Task: estimate the WC result for Pt4Cu3 (space group R3) (uniaxial strain ∥ [1-100]: -1.5%, transverse dimensions constant).
Answer: density of states within about 0.2 eV of the Fermi level 0.808 states/eV per atom

Q: What does MS-B86bl give for iron disilicide (space group Fm-3m) ((111) biaxial strain, ε = +1%)?
A: The density of states within about 0.2 eV of the Fermi level is 0.867 states/eV per atom, the mean Fermi velocity is 4.085 10⁵ m/s, the energy relative to the unstrained cell is 1.581 meV/atom and the mean in-plane stress, positive in tension is 1.879 GPa.